Calculated properties

hydroxylated α-cristobalite SiO2(101) with 4.9 single silanols per nm², reaction O-AlMe2* + O3 → O-AlMe(OOOMe)* (oxidant's insertion; following O-H* + AlMe3 → O-AlMe2* + CH4; the grafted Al is bonded to one O and one OH of the surface), 1.63 nm² surface cell
functional: ωB97M-V//r2SCAN+rVV10
remark: not checked against measurements; the surface has already gained unpaired spins
energy of adsorption before reaction, with negative values for bound states: -0.50 eV

H-terminated Ge(111) (one H per surface Ge atom), etch step (*Ge)SiH(OH)2 + HF(g) → *GeH + SiHF(OH)2(g) (HF breaking the last Si-Ge back bond), 1.25 nm² surface cell
functional: RPBE//r2SCAN+rVV10
remark: not checked against measurements
energy change on adsorption of the intact reactant (negative if bound): -0.21 eV
reaction energy from separated reactants to separated products: -1.39 eV
reaction energy ΔE_r (free reactants to adsorbed products, desorption excluded): -1.27 eV
energy required to desorb the volatile reaction product: -0.12 eV

Si(100)-(2×1) saturated with coadsorbed NH2 and H (one of each per dimer, NH2 in a same-side arrangement along the row), etch step (*Si)2(*SiH)Si(NH2) + HBr(g) → (*Si)2SiBr(NH2) + *SiH2 (HBr breaking the Si-Si dimer bond), 1.18 nm² surface cell
functional: HSE06-D3(BJ)//r2SCAN+rVV10 with a ωB97M-V cluster correction
remark: not checked against measurements; a proton is already shared or passed in the adsorbed state
energy change on adsorption of the intact reactant (negative if bound): -1.02 eV